{"compound": "Ir(111), with a quarter layer of O in fcc hollows (2×2), after adsorbing 7.9 Cl per nm²", "system": "1.02 nm² cell", "method": "r²SCAN+rVV10", "remark": "from a provisional projection", "mean ICOHP of the intact back bonds to Ir, O before the modification (surface Ir bonded to 1 Cl of the added atoms) [eV]": -1.57, "mean ICOHP of the intact back bonds to Ir, O after the modification (surface Ir bonded to 1 Cl of the added atoms) [eV]": -1.54}